With HSE06 hybrid DFT, we obtain for Sr at the Ga position in monoclinic Ga₂O₃ (charge +1, spin 1, on the Ga site with 6 O at a mean 2.00 Å, about Cs symmetry, nucleus: O with 2 Ga at 1.89 to 2.07 Å and 1 Sr at 2.39 Å, with the most spin, mean of 2 alike) (remark: a lower, rearranged state exists) a l = 1 component of the spin population in the atom's PAW sphere of 0.517 electrons. Calculations on an interstitial H atom complexed with Mg at the Al position in theta-Al₂O₃ [C2/m] (charge -1, spin 1/2, on the Al site with 6 O at a mean 1.93 Å, about C1 symmetry, nucleus: O with 3 Al at 1.78 to 1.87 Å, 2.25 Å from the atom with the most spin) with HSE06 hybrid DFT (remark: this charge is never the stable one) yield a l = 1 component of the spin population in the atom's PAW sphere of 0.030 electrons. With HSE06 hybrid DFT, we obtain for B on Al's site next to Hf on Al's site in wurtzite AlN [P63mc] (charge 0, spin 1/2, about C1 symmetry, nucleus: N with 4 Al at 1.89 to 1.92 Å, 3.54 Å from the atom with the most spin) a l = 1 component of the spin population in the atom's PAW sphere of 0.015 electrons. With HSE06 hybrid DFT, we obtain for Tc at the Mg position in periclase (MgO) (charge +3, spin 1, about D4h symmetry, nucleus: O with 1 Tc at 2.01 Å and 5 Mg at 2.16 to 2.28 Å, 2.01 Å from the atom with the most spin, mean of 2 alike) a l = 1 component of the spin population in the atom's PAW sphere of 0.071 electrons. With HSE06 hybrid DFT, we obtain for La at the Zr position complexed with C at the O position in monoclinic ZrO₂ [P2₁/c] (charge 0, spin 1/2, on the O site with 4 Zr at a mean 2.21 Å, about C1 symmetry, nucleus: O with 1 C at 1.39 Å and 3 Zr at 2.23 to 2.45 Å, 1.39 Å from the atom with the most spin) a l = 1 component of the spin population in the atom's PAW sphere of 0.154 electrons. Calculations on Fe at the Y position in C-type Y₂O₃ (charge +1, spin 2, on the Y site with 6 O at a mean 2.28 Å, about Ci symmetry, nucleus: O with 1 Fe at 1.94 Å and 3 Y at 2.37 to 2.43 Å, 1.94 Å from the atom with the most spin, mean of 2 alike) with HSE06 hybrid DFT yield a l = 1 component of the spin population in the atom's PAW sphere of -0.008 electrons. With HSE06 hybrid DFT, we obtain for Hf at the Si position complexed with Ge at the Si position in α-quartz SiO₂ [P3₂21] (charge -1, spin 1/2, about C1 symmetry, nucleus: O with 1 Si at 1.61 Å, 1 Ge at 1.96 Å and 1 Hf at 2.55 Å, 1.96 Å from the atom with the most spin) (remark: a lower, rearranged state exists) a l = 1 component of the spin population in the atom's PAW sphere of 0.117 electrons. Calculations on Al on Si's site next to B on Si's site in Si2N2O [Cmc21] (charge -1, spin 1/2, about C1 symmetry, nucleus: N with 1 B at 1.62 Å, 1 Si at 1.77 Å and 1 Al at 1.90 Å, with the most spin) with HSE06 hybrid DFT yield a l = 1 component of the spin population in the atom's PAW sphere of 0.533 electrons. Calculations on Ti at the Hf position complexed with Si on the Hf site in hafnon (HfSiO₄) (charge -1, spin 1/2, about Cs symmetry, nucleus: O with 2 Si at 1.64 to 1.69 Å, 2.84 Å from the atom with the most spin) with HSE06 hybrid DFT yield a l = 1 component of the spin population in the atom's PAW sphere of 0.010 electrons. Calculations on Si at the Hf position complexed with Al at the Zr position in HfZrO₄ [Pc] (polar orthorhombic phase, Hf and Zr in alternate (001) planes, charge 0, spin 1/2, about C1 symmetry, nucleus: O with 1 Si at 1.79 Å, 1 Zr at 2.50 Å and 1 Hf at 2.74 Å, with the most spin) with HSE06 hybrid DFT (remark: a lower, rearranged state exists) yield a l = 1 component of the spin population in the atom's PAW sphere of 0.610 electrons. With HSE06 hybrid DFT, we obtain for an interstitial Cu atom complexed with Sr at the Hf position in m-HfO₂ (charge 0, spin 1/2, about C1 symmetry, nucleus: O with 1 Cu at 1.91 Å, 2 Hf at 2.04 to 2.14 Å and 1 Sr at 2.36 Å, 1.91 Å from the atom with the most spin) a l = 1 component of the spin population in the atom's PAW sphere of 0.075 electrons. Calculations on a Ga-site vacancy complexed with Sc at the Ga position in wurtzite GaN [P6₃mc] (charge -1, spin 1, about Cs symmetry, nucleus: N with 2 Ga at 1.85 Å and 1 Sc at 1.97 Å, 3.4 Å from the atom with the most spin) with HSE06 hybrid DFT yield a l = 1 component of the spin population in the atom's PAW sphere of 0.054 electrons. Calculations on O at the N position complexed with B on the N site in h-BN (at the measured lattice, charge 0, spin 1/2, about C1 symmetry, nucleus: N with 3 B at 1.44 to 1.45 Å, 3.27 Å from the atom with the most spin, the lower in isotropic coupling's size of 2 such) with HSE06 hybrid DFT yield a l = 1 component of the spin population in the atom's PAW sphere of 0.008 electrons.